Computed values

## gas-phase proton-transfer reaction WCl6 + N2H4 → W(NH2NH)Cl5 + HCl
transition-state theory with Eckart tunneling on ωB97M-V//ωB97X-D3(BJ) results
remark: this method missed its lab check on rates
log10 of the reaction probability per collision (100 °C, high-pressure limit): -11.2
log10 of the reaction probability per collision (200 °C, high-pressure limit): -9.8
log10 of the reaction probability per collision (300 °C, high-pressure limit): -8.9
log10 of the reaction probability per collision (400 °C, high-pressure limit): -8.2

## bare Mo(110) slab, reaction MoO2Cl2 → MoO2Cl* + Cl* at a full inhibitor layer of chlorotrimethylsilane (bound by SiMe3Cl → SiC3H9* + Cl*; 2.0 per nm²), less one molecule per cell,, supercell area 1.54 nm², p_gas = 10 Pa
transition-state theory on r2SCAN+rVV10 results
remark: not checked against measurements; an upper limit; with estimated vibrations
log10 of the reaction probability per collision (400 °C): 0.0

## bimolecular gas-phase exchange RhCl3 + Zn(C2H5)2 → Rh(C2H5)Cl2 + Zn(C2H5)Cl
transition-state theory with Eckart tunneling on ωB97M-V//ωB97X-D3(BJ) results
remark: not checked against measurements; a ground state's spin is unsure; overstated, as the saddle lies below the reactants; the pair may be trapped as a complex
log10 of the reaction probability per collision (100 °C, high-pressure limit): -1.0
log10 of the reaction probability per collision (200 °C, high-pressure limit): -1.9
log10 of the reaction probability per collision (300 °C, high-pressure limit): -2.5
log10 of the reaction probability per collision (400 °C, high-pressure limit): -2.9

## gas-phase ligand exchange Rh(acac)(cod) + BH3 → RhH(cod) + BH2OC(CH3)(CHC(CH3)(O)), acac: acetylacetonate, cod: 1,5-cyclooctadiene
transition-state theory with Eckart tunneling on ωB97M-V//ωB97X-D3(BJ) results
remark: not checked against measurements; a lower saddle may exist; overstated, as the saddle lies below the reactants
log10 of the reaction probability per collision (100 °C, high-pressure limit): -4.6
log10 of the reaction probability per collision (200 °C, high-pressure limit): -4.6
log10 of the reaction probability per collision (300 °C, high-pressure limit): -4.6
log10 of the reaction probability per collision (400 °C, high-pressure limit): -4.6

## gas-phase ligand exchange TiCpCl3 + Si2H6 → TiHCpCl2 + SiH3SiH2Cl
transition-state theory with Eckart tunneling on ωB97M-V//ωB97X-D3(BJ) results
remark: not checked against measurements
log10 of the reaction probability per collision (100 °C, high-pressure limit): -21.6
log10 of the reaction probability per collision (200 °C, high-pressure limit): -18.4
log10 of the reaction probability per collision (300 °C, high-pressure limit): -16.3
log10 of the reaction probability per collision (400 °C, high-pressure limit): -14.8

## amorphous Ta2O5 with 4.7 OH per nm², reaction O-H* + Mo(NtBu)2(NMe2)2 → O-Mo(NtBu)2(NMe2)* + HNMe2 (Mo(NtBu)2(NMe2)2 = bis(tert-butylimido)bis(dimethylamido)molybdenum), 1.27 nm² cell, gas at 10 Pa
transition-state theory on optB88-vdW//r2SCAN+rVV10 results
remark: r2SCAN+rVV10 missed its lab check on sticking probabilities; a lower, reacted state exists; an upper limit; no saddle was found; one patch of a glass that a learned potential made; the slab has a lower form
log10 of the reaction probability per collision (250 °C): 0.0

## gas-phase reaction Hf(CH3O)3Cp + HOSiH2OSiH2OH → Hf(OSiH2OSiH2OH)(CH3O)3 + CpH, second reactant: a molecular model of a pair of neighbouring silanols; surface modeled: silica
transition-state theory with Eckart tunneling on ωB97M-V//ωB97X-D3(BJ) results
remark: not checked against measurements; a proton relay through the neighboring OH wasn't searched, and can be far lower; another of the model's groups binds in the highest saddle, which may lie too low
log10 of the reaction probability per collision (100 °C, high-pressure limit): -7.0
log10 of the reaction probability per collision (200 °C, high-pressure limit): -7.2
log10 of the reaction probability per collision (300 °C, high-pressure limit): -7.2
log10 of the reaction probability per collision (400 °C, high-pressure limit): -7.2

## amorphous HfO2 with 6.7 OH/nm², reaction O-H* + Ta(NMe2)5 → O-Ta(NMe2)4* + HNMe2 (Ta(NMe2)5 = pentakis(dimethylamido)tantalum), supercell area 1.19 nm², p_gas = 10 Pa
transition-state theory on r2SCAN+rVV10 results
remark: this method missed its lab check on sticking probabilities; a lower, reacted state exists; an upper limit; no saddle was found; one patch of a glass that a learned potential made
log10 of the reaction probability per collision (250 °C): 0.0

## the gas-phase reaction HfCp2Cl2 + SiH3NHSiH3 → Hf(N(SiH3)2)CpCl2 + CpH, second reactant: a molecular model of an imide bridge; surface modeled: silicon nitride
transition-state theory with Eckart tunneling on ωB97M-V//ωB97X-D3(BJ) results
remark: not checked against measurements
log10 of the reaction probability per collision (100 °C, high-pressure limit): -24.5
log10 of the reaction probability per collision (200 °C, high-pressure limit): -20.8
log10 of the reaction probability per collision (300 °C, high-pressure limit): -18.4
log10 of the reaction probability per collision (400 °C, high-pressure limit): -16.7

## RuO4 + H2 → RuH(O)3(OH) (addition, gas phase)
transition-state theory with Eckart tunneling on ωB97M-V//ωB97X-D3(BJ) results
remark: not checked against measurements; may be far slower at low pressure
log10 of the reaction probability per collision (100 °C, high-pressure limit): -33.7
log10 of the reaction probability per collision (200 °C, high-pressure limit): -28.4
log10 of the reaction probability per collision (300 °C, high-pressure limit): -24.2
log10 of the reaction probability per collision (400 °C, high-pressure limit): -21.1

## bare W(110) slab, reaction [C4H9O3P]H* + MoO2Cl2 → [C4H9O3P]MoOCl2(OH)* at a full inhibitor layer of butylphosphonic acid (bound by BuPO3H2 → PC4H10O3* + ½ H2; 5.4 per nm²), less one molecule per cell,, supercell area 1.48 nm², p_gas = 10 Pa
transition-state theory on rev-vdW-DF2//r2SCAN+rVV10 results
remark: not checked against measurements; from a constrained structure, not a true saddle; its electronic state is in doubt; the reference layer relaxed to a lower form; the top may be a constrained point on the way into the layer; with estimated vibrations
log10 of the reaction probability per collision (400 °C): -3.6

## amorphous Al2O3 with 7.2 OH/nm², reaction Mo(CO)6 → Mo(CO)5* + CO at a full inhibitor layer of iodoethane (bound by EtI + H* → C2H5* + HI; 4.5 per nm²), supercell area 1.11 nm², p_gas = 10 Pa
transition-state theory on HSE06-D3(BJ)//r2SCAN+rVV10 results
remark: not checked against measurements; no saddle was found; one patch of a glass that a learned potential made; the products lie above the transition state; the slab has a lower form; with estimated vibrations
log10 of the reaction probability per collision (250 °C): -19.3